A substitutional F impurity at the O site (F_O) in orthorhombic ordered Cd₀.₈Zn₀.₂O (space group Cmc2₁) was studied in derived from HSE06, and from a hydrogen-like model (on r2SCAN+rVV10's band mass), and from the study of a defect (r2SCAN+rVV10, against HSE06's band edges), where its defect formation energy of the ionised donor at the conduction band edge equals -1.28 eV.
monoclinic LiNiVO₄ (space group P2/c) was studied in r2SCAN+U, where its largest site-resolved magnetic moment equals 1.68 μB, its spontaneous magnetization equals 0.00 T and its energy of the lowest non-ferromagnetic order relative to the ferromagnetic state equals -2 meV per magnetic atom.
Within r2SCAN, cubic MnGe (space group P2₁3) is found to have a mean atomic volume of 14 A^3/atom.
tetragonal TaW₇ (space group P4/mmm) was studied in r2SCAN, where its elongation of the crystal's equilibrium form equals 1.01, its flatness of the Wulff construction equals 1, its weighted surface energy of the Wulff shape equals 3.62 J/m^2, its formation energy of a 5 nm nanoparticle equals 0.400 eV atom⁻¹, its Wadell sphericity of the Wulff polyhedron equals 0.96 and its {001} Wulff area fraction equals 0.0 %.
The (100) facet of B1 SrO was studied in r2SCAN+rVV10, where its surface energy per unit area equals 0.8 J/m^2.
orthorhombic BaSrSiS₄ (space group Pnma) was studied in r2SCAN, where its theoretical energy band gap equals 3.4 eV.
Li3MgBeAl7Sb4Te8 (space group P1) was studied in r2SCAN+rVV10, where its compression modulus equals 41 GPa.
Within r2SCAN, Hf4Os5Si (space group P4/mmm) (element: Si) is found to have a surface energy of the most stable facet and termination of 1.96 J/m^2, a work function Φ for the most stable facet and termination of 3.24 eV and a Si fraction of the lowest-energy surface in top view of 39 %.
TaAl2Ge (space group I4/mmm) was studied in r2SCAN, where its shear modulus equals 73 GPa and its modulus of elasticity equals 187 GPa.
Within G0W0 with spin-orbit coupling, triclinic Li₁₁Mg₂Ga₅Al₆O₂₄ (space group P1) is found to have a theoretical energy band gap of 6.7 eV.
Within r2SCAN, tetragonal HgBeTe₂ (space group I4̄2d) is found to have a mean atomic volume of 28 A^3/atom.
LiAgB2S4 (space group I-4) was studied in r2SCAN, where its shear modulus equals 38 GPa and its modulus of elasticity equals 100 GPa.
Within r2SCAN, monoclinic LaSiO₃ (space group P2₁/c) is found to have a theoretical energy band gap of 4.4 eV.
Within r2SCAN, cubic La₂PdPb₆ (space group Fm3̄m) is found to have a ρ_calc of 10.14 g/cm^3, a cohesive energy of the solid of 3.62 eV atom⁻¹ and a DOS(EF) of 0.635 per eV per atom.
orthorhombic Pb₂CdS₃ (space group Pnma) was studied in r2SCAN+rVV10, where its shear modulus equals 15 GPa and its modulus of elasticity equals 39 GPa.
Within r2SCAN+rVV10, the (01-12) surface of LaO (space group P-3m1) is found to have a surface energy per unit area of 0.8 J/m^2.
Within r2SCAN+rVV10, tetragonal CdBeSe₂ (space group I4̄2d) is found to have a ρ_calc of 5.30 g/cm^3, an energy relative to the most stable decomposition products of 23 meV/atom and a cohesive energy of the solid of 3.47 eV atom⁻¹.
Within r2SCAN, monoclinic Mg₇Cu₈CdP₈ (space group Pm) is found to have a ρ_calc of 4.83 g/cm^3, an energy relative to the most stable decomposition products of 19 meV/atom and a cohesive energy of the solid of 3.41 eV atom⁻¹.
orthorhombic AcCu₃ (space group Pnma) was studied in r2SCAN+rVV10, where its compression modulus equals 81 GPa.
Within r2SCAN, SnSiSe4 (space group I-4) is found to have a magnetic moment per atom of 0.0 μB/atom.
Within r2SCAN, orthorhombic ErLuNi (space group Pnma) (remark: 4f moments left out) is found to have a magnetic moment per atom of 0.0 μB/atom.
Within HSE06, rhombohedral CeThO₄ (space group R3̄m) is found to have a theoretical energy band gap of 3.5 eV.
Within r2SCAN+rVV10, CuZnTaTe4 (space group I222) is found to have a shear modulus of 15 GPa and a modulus of elasticity of 38 GPa.
monoclinic HfZr₇AgAl₂Pb₄N₄ (space group Pm) was studied in r2SCAN (remark: with spin-orbit coupling), where its energy relative to the most stable decomposition products equals 111 meV/atom.